Crystal & Space group & Functional & Result \\
\hline
BiAl2S4 & P4/nnc & r²SCAN & mean Bader charge (Bi) 1.02 e; mean Bader charge (Al) 2.34 e; mean Bader charge (S) -1.43 e \\
BaSrRhCu & R3m, #160 & r2SCAN+rVV10 & mean Bader charge (Ba) 0.89 e; mean Bader charge (Sr) 0.87 e; mean Bader charge (Rh) -1.25 e; mean Bader charge (Cu) -0.51 e \\
Pd$_2$VSe$_3$ & P2$_1$/m, #11 & r2SCAN+rVV10 & mean Bader charge (Pd) -0.03 e; mean Bader charge (V) 1.35 e; mean Bader charge (Se) -0.43 e \\
C10H6Cd2Cl4CuN4O4 & C2/c & r2SCAN+rVV10 & mean Bader charge (Cl) -0.67 e \\